Simulation summary

Q: What does DFT-PBEsol give for ZnCdMg$_2$Se$_4$ (Cm, monoclinic) (-0.8% isotropic strain within the (001) plane)?
A: The static dielectric constant is 9.

Task: estimate the DFT-PBEsol result for Mg5S3Se2 (Cm) (-1.2% biaxial strain in the (001) plane).
Answer: static dielectric constant 7

Q: What does DFT-PBEsol give for BeZn3S2TeSe (Amm2)?
A: The static dielectric constant is 10.

Task: estimate the DFT (r2SCAN) result for SnTiO$_4$ (I4$_1$md, tetragonal) (remark: doubtful: two programs disagree under PBEsol).
Answer: static dielectric constant 99

Q: What does DFT-PBEsol give for ZrLiCsF$_6$ (P312, trigonal)?
A: The static dielectric constant is 7.

Task: estimate the DFT (r2SCAN) result for Ca$_5$SrO$_6$ (C2/m, monoclinic) (-1% isotropic strain within the (001) plane).
Answer: static dielectric constant 15

Task: estimate the DFT-PBEsol result for GaLiF$_4$ (Cmmm, orthorhombic).
Answer: static dielectric constant 7

Q: What does DFT (r2SCAN) give for rhombohedral KNbO3 (R3m) (-0.75% uniaxial strain along [1-100])?
A: The static dielectric constant is 124.
When unstrained KNbO3 (perovskite, Amm2) is measured, the static permittivity is 700 (298 K).

Task: estimate the DFT (r2SCAN) result for AcSCl (F-43m, cubic).
Answer: static dielectric constant 12

Task: estimate the DFT (r2SCAN) result for LaGaF6 (R-3) (on the lattice of LaRhF6) (remark: doubtful: it relaxed to a cell whose proportions differ from the given one's by over 8%).
Answer: static dielectric constant 8

Q: What does DFT-PBEsol give for AuSc$_5$S$_8$ (F-43m, cubic) (remark: doubtful)?
A: The static dielectric constant is 17.

Q: What does DFT-PBEsol give for Sr$_2$Li$_3$NaS$_4$ (Cm, monoclinic)?
A: The static dielectric constant is 10.

Q: What does DFT (r2SCAN) give for InAgLi$_2$Cl$_6$ (R3, rhombohedral)?
A: The static dielectric constant is 10.

Q: What does N12 give for ordered Ba$_{0.5}$Ca$_{0.5}$S (P6$_3$/mmc, hexagonal)?
A: The static dielectric constant is 12.

Task: estimate the DFT (r2SCAN) result for Rb2HgGeSe4 (I-42m) (-1% biaxial strain in the (100) plane).
Answer: static dielectric constant 10

Task: estimate the DFT (r2SCAN) result for Sr$_2$H$_3$Br (P-3m1, trigonal).
Answer: static dielectric constant 11

Task: estimate the DFT-PBEsol result for LaSeO3F (P-1) (-4.5% uniaxial strain along [001], other dimensions held).
Answer: static dielectric constant 9

Q: What does DFT-PBEsol give for CsH$_2$N (P2$_1$/m, monoclinic)?
A: The static dielectric constant is 20.

Task: estimate the DFT-PBEsol result for Mg$_4$CsP$_3$ (P4/mmm, tetragonal).
Answer: static dielectric constant 13

Q: What does DFT-PBEsol give for AgKF$_2$ (P6$_3$/mmc, hexagonal) (-3% isotropic strain within the (11-20) plane)?
A: The static dielectric constant is 9.

Task: estimate the DFT-PBEsol result for HgBa$_2$SOBr$_2$ (Cm, monoclinic).
Answer: static dielectric constant 10

Task: estimate the DFT-PBEsol result for Cd$_2$BeSTe$_2$ (I-4m2, tetragonal) (remark: doubtful).
Answer: static dielectric constant 11

Q: What does r²SCAN+D3(BJ)-ATM give for NbHfLaO$_6$ (P-31c, trigonal) (+1% isotropic strain within the (0001) plane)?
A: The static dielectric constant is 30.

Q: What does DFT (r2SCAN) give for MoNb$_2$O$_8$ (P1, triclinic) (+2.4% (001) biaxial strain, out-of-plane dimension fixed)?
A: The static dielectric constant is 22.